DFT results

Crystal, System, Functional, Remark, "Core-level Pt 4f7/2 binding energy (from the Fermi level, calibrated to one measured line) [eV]", Core-level Pt 4f7/2 binding-energy shift (relative to the substrate's own line) [eV]
uncovered (111) face of platinum, "surface Pt atom (bonded to 9 Pt, and to N of the adsorbate; 0.1 Å above the adsorbate-free surface's top heavy atom) beside reacted N2O (split into N2 (on Pt) and O (on Pt)), coverage 0.94 per nm²", RPBE ΔSCF on r2SCAN+rVV10 geometries, other products may be lower, 71.53, 0.47